Calculated properties

Compound	Symmetry	System	Method	Result
Ga3AlN2As2	Pm, no. 6	(001) biaxial strain, ε = -2%	r2SCAN	cell length a 4.846 angstrom; cell length b 3.521 angstrom; unit-cell parameter c 7.396 angstrom; crystal density 5.447 g/cc; mean nearest-neighbour distance 2.042 angstrom; shortest bond length from As to its first coordination sphere 2.348 angstrom
WSn3S5Se3	Cm, no. 8	-	r2SCAN	cell length a 12.84 angstrom; cell length b 7.614 angstrom; unit-cell parameter c 7.377 angstrom; crystal density 5.239 g/cc; mean nearest-neighbour distance 2.522 angstrom; interaxial angle β in the conventional cell 124.5 deg